{"formula": "InYLa₂N", "sg": "P4/mmm, No. 123", "xc": "r²SCAN", "remark": "doubtful: the cell and its end members may not have kept one structure", "La₃InN–Y₃InN mixing energy (Pm3̄m endmembers as reference) [meV per atom]": 37.04}